Simulation summary

When H_i in low-density a-InGaZnO4 (ρ = 4.75 g/cm³) (168-atom supercell, sample 6) is calculated with DFT (r2SCAN) (remark: a learned potential made the glass; not checked against measurements; the RPA puts such levels lower in energy), the position of the (+1/-1) defect level below the bottom of the conduction band (energetically most favourable site for each charge, hydride centres only at -1) is -0.67 eV and the +1/-1 transition level depth below the conduction band edge, from the global-minimum site of each charge state is -0.36 eV.